Calculated properties

Compound & Symmetry & Case & Functional & Result \\
\hline
trigonal HfSiC$_{2}$ & P3m1, trigonal & - & LAK & calculated band gap 1.6 eV \\
hexagonal NbWS$_{2}$Se$_{2}$ & P-6m2, hexagonal & at a pressure of 1.5 GPa & GFN1-xTB (tight binding) & density of states within about 0.2 eV of the Fermi level 0.822 states/eV per atom \\
cubic perovskite PTO & - & - & GW (G0W0 from PBE) & calculated band gap 3.1 eV \\
hexagonal GaInO3 & P63/mmc & - & r²SCAN & static permittivity 12 \\
Hf$_{2}$VSe$_{6}$ & - & freestanding sheet, strained -1% along both in-plane axes & PBE & mean distance to the nearest neighbour 2.597 Å; height between the outermost atoms 3.256 Å; shortest distance from V to its first shell of neighbours 2.552 Å; longest distance from V to its first shell of neighbours 2.560 Å \\
hexagonal VTaC$_{2}$ & P-6, hexagonal & under biaxial strain of +2.4% in the (11-20) plane, other dimensions fixed & PBE & mean distance to the nearest neighbour 2.100 Å; shortest distance from Ta to its first shell of neighbours 2.182 Å; longest distance from Ta to its first shell of neighbours 2.231 Å \\
L11 NiCu & - & biaxial ε$_{∥}$ = -2%, (0001) plane & PBEsol & volume 10 Å³ per atom \\
CaIrO2S & P4/mmm & - & PBE & volume 16 Å³ per atom \\